DFT results

Zn-In-O glass (cation ratio Zn:In = 68:32) by r2SCAN (remark: a learned potential made the glass) -> total dielectric constant (electronic + ionic) 13.8
zirconium yttrium oxide glass (Y/(Zr+Y) = 0.4) by r2SCAN (remark: a learned potential made the glass) -> total dielectric constant (electronic + ionic) 21.2
hafnium tantalum yttrium oxide glass (Ta/(Hf+Ta+Y) = 0.31, Y/(Hf+Ta+Y) = 0.3) by r2SCAN (remark: a learned potential made the glass) -> total dielectric constant (electronic + ionic) 19.1
Si–Se glass (23 at.% Si and 77 at.% Se) by r2SCAN (remark: a learned potential made the glass) -> total dielectric constant (electronic + ionic) 6.43
lanthanum silicon aluminum oxide glass (Si/(La+Si+Al) = 0.35, Al/(La+Si+Al) = 0.2) by r2SCAN (remark: a learned potential made the glass) -> total dielectric constant (electronic + ionic) 14.7
amorphous Al92Sr8 oxide by r2SCAN (remark: a learned potential made the glass) -> total dielectric constant (electronic + ionic) 9.29
tantalum titanium oxide glass (Ti/(Ta+Ti) = 0.39) by r2SCAN (remark: a learned potential made the glass) -> total dielectric constant (electronic + ionic) 22.0
Ge–Se–S glass (40 at.% Ge, 23 at.% Se and 37 at.% S) by r2SCAN (remark: a learned potential made the glass) -> total dielectric constant (electronic + ionic) 12.5